Relaxed structures from a DFT study of these cases, among others:
- the reaction HF(g) → HF(surface, split or whole) on initially bare GaN(10-10), after adsorbing 1.0 HF per nm²
- the reaction HF(g) → HF(surface, split or whole) on initially bare GaN(10-10), after adsorbing 2.0 HF per nm²
- the reaction HF(g) → HF(surface, split or whole) on initially bare GaN(10-10), after adsorbing 3.0 HF per nm²
- the removal of one surface atom as GaF3(g) on initially bare GaN(10-10), after adsorbing 3.0 HF per nm²
- the removal of one surface atom as NH3(g) on initially bare GaN(10-10), after adsorbing 3.0 HF per nm²
- the reaction HF(g) → HF(surface, split or whole) on initially bare GaN(10-10), after adsorbing 4.1 HF per nm²
- the removal of one surface atom as GaF3(g) on initially bare GaN(10-10), after adsorbing 4.1 HF per nm²
- the removal of one surface atom as NH3(g) on initially bare GaN(10-10), after adsorbing 4.1 HF per nm²

They can include metastable forms and reference structures, such as a clean host or a free molecule. Learned potentials proposed many of the starting structures, and made any amorphous part.

The surface at one coverage (FGa48HN48), relaxed in r2SCAN+rVV10 with the first 48 atoms held:
98
Lattice="10.8451 0 0 -4.9375 9.0948 0 0 0 29" pbc="T T F"
N 8.517 0.959 2
N 0.464 2.475 2
N 3.256 3.991 2
N 6.048 5.507 2
N -2.005 7.022 2
N 0.787 8.538 2
Ga 1.319 0.9 2.248
Ga 4.111 2.416 2.248
Ga 6.903 3.932 2.249
Ga -1.15 5.448 2.248
Ga 1.642 6.963 2.248
Ga 4.434 8.479 2.248
Ga 6.825 0.746 2.797
Ga -1.228 2.262 2.797
Ga 1.564 3.777 2.797
Ga 4.356 5.293 2.797
Ga -3.697 6.809 2.797
Ga -0.904 8.325 2.797
N 3.105 0.939 2.881
N 5.897 2.455 2.882
N -2.155 3.97 2.882
N 0.637 5.486 2.881
N 3.429 7.002 2.881
N -4.624 8.518 2.881
N 7.118 0.207 4.729
N -0.935 1.723 4.729
N 1.857 3.238 4.729
N 4.649 4.754 4.729
N -3.404 6.27 4.729
N -0.612 7.786 4.729
Ga -0.011 0.02 4.779
Ga 2.781 1.536 4.779
Ga 5.574 3.052 4.779
Ga -2.48 4.567 4.779
Ga 0.313 6.083 4.779
Ga 3.105 7.599 4.779
N 1.699 0.199 5.649
Ga 8.215 1.515 5.622
N 4.491 1.715 5.649
Ga 0.163 3.03 5.622
N 7.283 3.232 5.65
Ga 2.955 4.546 5.622
N -0.77 4.747 5.649
Ga 5.747 6.062 5.622
N 2.023 6.262 5.649
Ga -2.306 7.577 5.622
N 4.815 7.778 5.649
Ga 0.486 9.093 5.622
Ga 1.396 0.759 7.509
N 8.52 0.965 7.483
Ga 4.189 2.28 7.509
N 0.465 2.473 7.475
Ga 6.982 3.786 7.507
N 3.25 3.991 7.483
Ga -1.075 5.31 7.496
N 6.049 5.502 7.483
Ga 1.722 6.817 7.507
N -2.005 7.024 7.483
Ga 4.506 8.339 7.509
N 0.791 8.535 7.483
Ga 7.122 6.849 8.345
Ga -0.923 8.368 8.345
Ga 6.813 0.779 8.356
N 3.093 0.971 8.397
Ga -1.223 2.286 8.378
N 5.887 2.483 8.405
Ga 1.541 3.787 8.378
N -2.155 3.998 8.401
Ga 4.335 5.322 8.356
N 0.613 5.502 8.401
N 3.41 7.027 8.405
N 6.2 8.546 8.397
N -0.921 1.719 10.243
N 1.853 3.224 10.243
N 7.456 6.239 10.246
N -0.594 7.756 10.246
Ga 10.835 0.003 10.335
N 7.132 0.183 10.257
Ga 2.795 1.526 10.335
Ga 5.592 3.021 10.342
Ga 8.347 4.517 10.271
N 4.662 4.729 10.257
Ga 0.365 6.072 10.271
Ga 3.12 7.567 10.342
Ga -2.392 7.736 10.849
Ga 5.344 0.147 10.882
Ga 8.153 1.655 10.893
Ga 2.871 4.675 10.893
Ga 5.666 6.209 10.882
N 1.697 0.204 11.09
N 4.49 1.719 11.127
N 7.291 3.235 11.136
N -0.765 4.738 11.098
N 2.016 6.259 11.136
N 4.813 7.781 11.127
Ga 0.166 3.025 11.162
H -0.889 4.967 12.085
F 0.336 2.708 12.891

The surface at one coverage (F2Ga48H2N48), relaxed in r2SCAN+rVV10 with the first 48 atoms held:
100
Lattice="10.8451 0 0 -4.9375 9.0948 0 0 0 29" pbc="T T F"
N 8.517 0.959 2
N 0.464 2.475 2
N 3.256 3.991 2
N 6.048 5.507 2
N -2.005 7.022 2
N 0.787 8.538 2
Ga 1.319 0.9 2.248
Ga 4.111 2.416 2.248
Ga 6.903 3.932 2.249
Ga -1.15 5.448 2.248
Ga 1.642 6.963 2.248
Ga 4.434 8.479 2.248
Ga 6.825 0.746 2.797
Ga -1.228 2.262 2.797
Ga 1.564 3.777 2.797
Ga 4.356 5.293 2.797
Ga -3.697 6.809 2.797
Ga -0.904 8.325 2.797
N 3.105 0.939 2.881
N 5.897 2.455 2.882
N -2.155 3.97 2.882
N 0.637 5.486 2.881
N 3.429 7.002 2.881
N -4.624 8.518 2.881
N 7.118 0.207 4.729
N -0.935 1.723 4.729
N 1.857 3.238 4.729
N 4.649 4.754 4.729
N -3.404 6.27 4.729
N -0.612 7.786 4.729
Ga -0.011 0.02 4.779
Ga 2.781 1.536 4.779
Ga 5.574 3.052 4.779
Ga -2.48 4.567 4.779
Ga 0.313 6.083 4.779
Ga 3.105 7.599 4.779
N 1.699 0.199 5.649
Ga 8.215 1.515 5.622
N 4.491 1.715 5.649
Ga 0.163 3.03 5.622
N 7.283 3.232 5.65
Ga 2.955 4.546 5.622
N -0.77 4.747 5.649
Ga 5.747 6.062 5.622
N 2.023 6.262 5.649
Ga -2.306 7.577 5.622
N 4.815 7.778 5.649
Ga 0.486 9.093 5.622
Ga 1.392 0.765 7.495
N 8.521 0.962 7.482
Ga 4.189 2.275 7.509
N 0.464 2.476 7.472
Ga 6.978 3.79 7.509
N 3.252 3.989 7.482
Ga -1.077 5.313 7.495
N 6.052 5.509 7.482
Ga 1.721 6.823 7.509
N -2.005 7.023 7.472
Ga 4.51 8.337 7.509
N 0.783 8.537 7.482
Ga 6.81 0.774 8.356
N 3.08 0.959 8.402
Ga -1.231 2.294 8.368
N 5.884 2.48 8.406
Ga 1.539 3.798 8.368
N -2.158 4.003 8.403
Ga 4.341 5.322 8.356
N 0.611 5.506 8.402
Ga -3.7 6.842 8.368
N 3.415 7.028 8.406
Ga -0.93 8.345 8.368
N -4.627 8.55 8.402
N -0.918 1.714 10.228
N 1.855 3.219 10.228
N -3.387 6.262 10.227
N -0.614 7.767 10.228
N 7.133 0.18 10.259
Ga 2.823 1.54 10.279
Ga 5.592 3.017 10.347
Ga 8.339 4.535 10.279
N 4.664 4.727 10.259
Ga 0.354 6.087 10.279
Ga 3.123 7.565 10.347
Ga 5.871 9.082 10.279
Ga 5.34 0.127 10.884
Ga 8.153 1.654 10.884
Ga 2.872 4.674 10.884
Ga 5.685 6.201 10.884
N 1.707 0.184 11.116
N 4.485 1.708 11.127
Ga 0.157 3.04 11.138
N 7.293 3.232 11.127
N -0.761 4.732 11.116
N 2.017 6.255 11.127
Ga -2.312 7.587 11.138
N 4.824 7.779 11.127
H 1.539 0.494 12.078
H -0.929 5.042 12.078
F 0.496 2.417 12.769
F -1.973 6.965 12.769

The surface at one coverage (F3Ga48H3N48), relaxed in r2SCAN+rVV10 with the first 48 atoms held:
102
Lattice="10.8451 0 0 -4.9375 9.0948 0 0 0 29" pbc="T T F"
N 8.517 0.959 2
N 0.464 2.475 2
N 3.256 3.991 2
N 6.048 5.507 2
N -2.005 7.022 2
N 0.787 8.538 2
Ga 1.319 0.9 2.248
Ga 4.111 2.416 2.248
Ga 6.903 3.932 2.249
Ga -1.15 5.448 2.248
Ga 1.642 6.963 2.248
Ga 4.434 8.479 2.248
Ga 6.825 0.746 2.797
Ga -1.228 2.262 2.797
Ga 1.564 3.777 2.797
Ga 4.356 5.293 2.797
Ga -3.697 6.809 2.797
Ga -0.904 8.325 2.797
N 3.105 0.939 2.881
N 5.897 2.455 2.882
N -2.155 3.97 2.882
N 0.637 5.486 2.881
N 3.429 7.002 2.881
N -4.624 8.518 2.881
N 7.118 0.207 4.729
N -0.935 1.723 4.729
N 1.857 3.238 4.729
N 4.649 4.754 4.729
N -3.404 6.27 4.729
N -0.612 7.786 4.729
Ga -0.011 0.02 4.779
Ga 2.781 1.536 4.779
Ga 5.574 3.052 4.779
Ga -2.48 4.567 4.779
Ga 0.313 6.083 4.779
Ga 3.105 7.599 4.779
N 1.699 0.199 5.649
Ga 8.215 1.515 5.622
N 4.491 1.715 5.649
Ga 0.163 3.03 5.622
N 7.283 3.232 5.65
Ga 2.955 4.546 5.622
N -0.77 4.747 5.649
Ga 5.747 6.062 5.622
N 2.023 6.262 5.649
Ga -2.306 7.577 5.622
N 4.815 7.778 5.649
Ga 0.486 9.093 5.622
Ga 1.395 0.763 7.493
N 8.515 0.966 7.482
Ga 4.185 2.28 7.496
N 0.464 2.473 7.474
Ga 6.981 3.787 7.507
N 3.25 3.991 7.482
Ga -1.083 5.317 7.494
N 6.053 5.506 7.48
Ga 1.719 6.825 7.508
N -2.001 7.033 7.475
Ga 4.508 8.344 7.506
N 0.781 8.535 7.477
Ga 4.34 5.332 8.347
Ga 6.806 0.752 8.376
N 3.095 0.96 8.409
Ga -1.234 2.291 8.373
N 5.873 2.469 8.403
Ga 1.531 3.805 8.361
N -2.16 4 8.405
N 0.604 5.508 8.4
Ga -3.696 6.842 8.365
N 3.417 7.032 8.398
Ga -0.909 8.339 8.401
N -4.624 8.553 8.401
N 7.119 0.192 10.235
Ga 2.784 1.523 10.237
N -0.917 1.716 10.239
N 1.857 3.216 10.22
N -3.389 6.257 10.215
N -0.614 7.788 10.246
Ga 5.629 3.038 10.279
Ga 8.34 4.534 10.286
N 4.668 4.723 10.254
Ga 0.339 6.099 10.278
Ga 3.12 7.586 10.345
Ga 5.868 9.081 10.279
Ga 8.147 1.635 10.894
Ga 2.866 4.689 10.851
Ga 5.688 6.203 10.883
N 1.712 0.181 11.119
N 4.492 1.7 11.102
Ga 0.159 3.044 11.142
N 7.289 3.224 11.127
N -0.762 4.731 11.123
N 2.017 6.258 11.088
Ga -2.307 7.573 11.143
N 4.825 7.778 11.119
Ga 0.496 9.077 11.161
H 1.529 0.494 12.076
H 4.374 1.933 12.09
H -0.93 5.047 12.084
F 0.576 2.422 12.755
F -2.097 6.889 12.765
F 0.776 8.837 12.882

The surface at one coverage (F4Ga48H4N48), relaxed in r2SCAN+rVV10 with the first 48 atoms held:
104
Lattice="10.8451 0 0 -4.9375 9.0948 0 0 0 29" pbc="T T F"
N 8.517 0.959 2
N 0.464 2.475 2
N 3.256 3.991 2
N 6.048 5.507 2
N -2.005 7.022 2
N 0.787 8.538 2
Ga 1.319 0.9 2.248
Ga 4.111 2.416 2.248
Ga 6.903 3.932 2.249
Ga -1.15 5.448 2.248
Ga 1.642 6.963 2.248
Ga 4.434 8.479 2.248
Ga 6.825 0.746 2.797
Ga -1.228 2.262 2.797
Ga 1.564 3.777 2.797
Ga 4.356 5.293 2.797
Ga -3.697 6.809 2.797
Ga -0.904 8.325 2.797
N 3.105 0.939 2.881
N 5.897 2.455 2.882
N -2.155 3.97 2.882
N 0.637 5.486 2.881
N 3.429 7.002 2.881
N -4.624 8.518 2.881
N 7.118 0.207 4.729
N -0.935 1.723 4.729
N 1.857 3.238 4.729
N 4.649 4.754 4.729
N -3.404 6.27 4.729
N -0.612 7.786 4.729
Ga -0.011 0.02 4.779
Ga 2.781 1.536 4.779
Ga 5.574 3.052 4.779
Ga -2.48 4.567 4.779
Ga 0.313 6.083 4.779
Ga 3.105 7.599 4.779
N 1.699 0.199 5.649
Ga 8.215 1.515 5.622
N 4.491 1.715 5.649
Ga 0.163 3.03 5.622
N 7.283 3.232 5.65
Ga 2.955 4.546 5.622
N -0.77 4.747 5.649
Ga 5.747 6.062 5.622
N 2.023 6.262 5.649
Ga -2.306 7.577 5.622
N 4.815 7.778 5.649
Ga 0.486 9.093 5.622
Ga 1.392 0.768 7.496
N 8.515 0.962 7.477
Ga 4.182 2.282 7.496
N 0.47 2.482 7.474
Ga 6.978 3.794 7.506
N 3.247 3.99 7.474
Ga -1.076 5.315 7.496
N 6.047 5.509 7.477
Ga 1.713 6.83 7.496
N -1.999 7.029 7.474
Ga 4.51 8.341 7.505
N 0.778 8.537 7.474
Ga 6.803 0.763 8.365
N 3.092 0.964 8.415
Ga -1.23 2.29 8.365
N 5.872 2.473 8.402
Ga 1.553 3.798 8.393
N -2.157 4.002 8.402
Ga 4.334 5.31 8.365
N 0.623 5.511 8.415
Ga -3.698 6.837 8.365
N 3.403 7.02 8.402
Ga -0.916 8.346 8.393
N -4.625 8.549 8.402
N 7.12 0.187 10.22
Ga 2.78 1.539 10.249
N -0.92 1.71 10.22
N 1.858 3.237 10.23
N 4.652 4.735 10.219
Ga 0.311 6.086 10.249
N -3.389 6.257 10.219
N -0.611 7.784 10.23
Ga 5.618 3.054 10.283
Ga 8.339 4.531 10.283
Ga 3.15 7.602 10.283
Ga 5.87 9.079 10.283
Ga 8.15 1.635 10.88
Ga 5.681 6.182 10.88
N 1.713 0.18 11.123
N 4.5 1.693 11.123
Ga 0.163 3.028 11.139
N 7.289 3.22 11.117
Ga 2.956 4.544 11.139
N -0.755 4.728 11.123
N 2.031 6.24 11.123
Ga -2.305 7.575 11.138
N 4.821 7.768 11.116
Ga 0.488 9.091 11.139
H 1.528 0.493 12.081
H 4.339 2.019 12.081
H -0.941 5.04 12.081
H 1.87 6.567 12.081
F 0.434 2.344 12.752
F 3.383 3.945 12.752
F -2.034 6.891 12.752
F 0.914 8.492 12.752

The surface at one coverage (F6Ga48H6N48), relaxed in r2SCAN+rVV10 with the first 48 atoms held:
108
Lattice="10.8451 0 0 -4.9375 9.0948 0 0 0 29" pbc="T T F"
N 8.517 0.959 2
N 0.464 2.475 2
N 3.256 3.991 2
N 6.048 5.507 2
N -2.005 7.022 2
N 0.787 8.538 2
Ga 1.319 0.9 2.248
Ga 4.111 2.416 2.248
Ga 6.903 3.932 2.249
Ga -1.15 5.448 2.248
Ga 1.642 6.963 2.248
Ga 4.434 8.479 2.248
Ga 6.825 0.746 2.797
Ga -1.228 2.262 2.797
Ga 1.564 3.777 2.797
Ga 4.356 5.293 2.797
Ga -3.697 6.809 2.797
Ga -0.904 8.325 2.797
N 3.105 0.939 2.881
N 5.897 2.455 2.882
N -2.155 3.97 2.882
N 0.637 5.486 2.881
N 3.429 7.002 2.881
N -4.624 8.518 2.881
N 7.118 0.207 4.729
N -0.935 1.723 4.729
N 1.857 3.238 4.729
N 4.649 4.754 4.729
N -3.404 6.27 4.729
N -0.612 7.786 4.729
Ga -0.011 0.02 4.779
Ga 2.781 1.536 4.779
Ga 5.574 3.052 4.779
Ga -2.48 4.567 4.779
Ga 0.313 6.083 4.779
Ga 3.105 7.599 4.779
N 1.699 0.199 5.649
Ga 8.215 1.515 5.622
N 4.491 1.715 5.649
Ga 0.163 3.03 5.622
N 7.283 3.232 5.65
Ga 2.955 4.546 5.622
N -0.77 4.747 5.649
Ga 5.747 6.062 5.622
N 2.023 6.262 5.649
Ga -2.306 7.577 5.622
N 4.815 7.778 5.649
Ga 0.486 9.093 5.622
Ga 1.39 0.769 7.495
N 8.514 0.964 7.47
Ga 4.182 2.285 7.495
N 0.461 2.48 7.47
Ga 6.974 3.801 7.495
N 3.254 3.995 7.47
Ga -1.079 5.317 7.495
N 6.046 5.511 7.47
Ga 1.713 6.833 7.495
N -2.007 7.027 7.47
Ga 4.505 8.349 7.495
N 0.785 8.543 7.47
Ga 6.816 0.762 8.383
N 3.093 0.963 8.411
Ga -1.237 2.278 8.383
N 5.885 2.478 8.411
Ga 1.555 3.794 8.383
N -2.168 3.994 8.412
Ga 4.347 5.31 8.383
N 0.624 5.51 8.411
Ga -3.706 6.826 8.383
N 3.416 7.026 8.411
Ga -0.913 8.341 8.383
N -4.637 8.542 8.411
Ga -0.012 0.022 10.248
N 7.12 0.202 10.209
Ga 2.78 1.538 10.248
N -0.933 1.718 10.209
Ga 5.572 3.054 10.248
N 1.859 3.234 10.209
Ga -2.481 4.569 10.248
N 4.652 4.75 10.209
Ga 0.311 6.085 10.248
N -3.401 6.265 10.209
Ga 3.103 7.601 10.248
N -0.609 7.781 10.209
N 1.714 0.171 11.124
Ga 8.224 1.498 11.133
N 4.507 1.687 11.124
Ga 0.171 3.014 11.133
N 7.299 3.203 11.124
Ga 2.963 4.53 11.133
N -0.754 4.719 11.124
Ga 5.755 6.046 11.133
N 2.038 6.235 11.124
Ga -2.298 7.562 11.133
N 4.83 7.75 11.124
Ga 0.494 9.077 11.133
H 1.534 0.505 12.077
H 4.325 2.021 12.077
H 7.118 3.537 12.077
H -0.935 5.053 12.077
H 1.857 6.569 12.077
H 4.649 8.084 12.077
F 8.59 0.826 12.726
F 0.537 2.341 12.726
F 3.329 3.857 12.726
F 6.121 5.373 12.726
F -1.932 6.889 12.726
F 0.86 8.404 12.726

The surface at one coverage (F9Ga48H9N48), relaxed in r2SCAN+rVV10 with the first 48 atoms held:
114
Lattice="10.8451 0 0 -4.9375 9.0948 0 0 0 29" pbc="T T F"
N 8.517 0.959 2
N 0.464 2.475 2
N 3.256 3.991 2
N 6.048 5.507 2
N -2.005 7.022 2
N 0.787 8.538 2
Ga 1.319 0.9 2.248
Ga 4.111 2.416 2.248
Ga 6.903 3.932 2.249
Ga -1.15 5.448 2.248
Ga 1.642 6.963 2.248
Ga 4.434 8.479 2.248
Ga 6.825 0.746 2.797
Ga -1.228 2.262 2.797
Ga 1.564 3.777 2.797
Ga 4.356 5.293 2.797
Ga -3.697 6.809 2.797
Ga -0.904 8.325 2.797
N 3.105 0.939 2.881
N 5.897 2.455 2.882
N -2.155 3.97 2.882
N 0.637 5.486 2.881
N 3.429 7.002 2.881
N -4.624 8.518 2.881
N 7.118 0.207 4.729
N -0.935 1.723 4.729
N 1.857 3.238 4.729
N 4.649 4.754 4.729
N -3.404 6.27 4.729
N -0.612 7.786 4.729
Ga -0.011 0.02 4.779
Ga 2.781 1.536 4.779
Ga 5.574 3.052 4.779
Ga -2.48 4.567 4.779
Ga 0.313 6.083 4.779
Ga 3.105 7.599 4.779
N 1.699 0.199 5.649
Ga 8.215 1.515 5.622
N 4.491 1.715 5.649
Ga 0.163 3.03 5.622
N 7.283 3.232 5.65
Ga 2.955 4.546 5.622
N -0.77 4.747 5.649
Ga 5.747 6.062 5.622
N 2.023 6.262 5.649
Ga -2.306 7.577 5.622
N 4.815 7.778 5.649
Ga 0.486 9.093 5.622
Ga 1.369 0.76 7.475
N 8.498 0.968 7.486
Ga 4.187 2.281 7.489
N 0.448 2.476 7.478
Ga 6.993 3.809 7.48
N 3.253 3.991 7.476
Ga -1.085 5.328 7.489
N 6.058 5.517 7.471
Ga 1.71 6.838 7.489
N -1.998 7.045 7.486
Ga 4.497 8.36 7.485
N 0.784 8.546 7.479
Ga 6.812 0.732 8.449
N 3.088 0.943 8.376
Ga 9.587 2.279 8.417
N 5.902 2.47 8.385
Ga 1.539 3.804 8.368
N -2.165 4.01 8.413
Ga 4.351 5.326 8.36
N 0.616 5.513 8.395
Ga -3.697 6.843 8.402
N 3.42 7.028 8.384
Ga -0.882 8.332 8.447
N 6.191 8.549 8.407
Ga 2.627 1.498 10.129
Ga 5.689 3.157 10.147
Ga 10.755 0.029 10.236
N 1.839 3.215 10.21
Ga -2.45 4.62 10.247
N 4.683 4.757 10.19
Ga 0.328 6.097 10.236
N -3.377 6.309 10.228
Ga 3.093 7.589 10.223
N 7.077 0.16 10.279
N 9.849 1.728 10.253
N -0.556 7.812 10.291
F 4.394 1.879 10.793
N 2.08 6.162 11.022
N 1.654 0.169 11.083
Ga 0.13 3.006 11.142
N 7.324 3.263 11.109
Ga 2.991 4.504 11.064
N -0.732 4.73 11.133
Ga 5.782 6.071 11.14
N 4.811 7.735 11.116
Ga -2.238 7.614 11.222
Ga 8.086 1.471 11.29
Ga 0.58 8.937 11.573
H 1.498 0.538 12.022
H 7.063 3.594 12.044
H 1.895 6.506 11.98
H -0.932 5.088 12.074
H 4.62 8.089 12.06
F 3.879 0.098 12.54
F 6.239 1.321 12.483
F 8.938 0.873 12.743
F 6.023 5.361 12.747
F -2.126 6.694 12.742
F 0.687 2.44 12.768
F 3.32 4.07 12.778
F 1.165 7.745 12.808
H 3.459 1.128 13.642
H 3.339 2.812 13.778
H 2.023 1.901 14.111
N 3.042 1.912 14.208
H 3.324 1.847 15.179
